{"formula": "Fe₂CoSi", "sg": "#71", "xc": "r2SCAN", "plasma frequency [eV]": 5.48, "rms Fermi velocity [×10⁵ m/s]": 5.55, "resistivity times mean free path [×10⁻¹⁶ Ω m²]": 10.1, "lowest plasma frequency [eV]": 5.18, "highest plasma frequency [eV]": 5.83, "resistivity times mean free path along best axis [×10⁻¹⁶ Ω m²]": 8.38}
{"formula": "Cs₂AgErCl₆", "sg": "#225", "xc": "HSE06", "remark": "4f levels left out", "calculated least direct gap [eV]": 5.87}
{"formula": "Mg4HfAu5", "sg": "P4/mmm", "xc": "r2SCAN", "resistivity times mean free path along worst axis [×10⁻¹⁶ Ω m²]": 15.1, "spin polarisation of current [%]": -4}
{"formula": "BaAgBiTe3", "sg": "P21/m", "xc": "r²SCAN+rVV10", "electron density of states mass [m_e]": 0.69, "effective density of conduction states at 300 K [per cm³]": 1.5e+19, "distance to the next conduction band [eV]": 0.26, "hole mass [m_e]": 0.93, "hole density of states mass [m_e]": 2.6, "effective density of valence states at 300 K [per cm³]": 1e+20}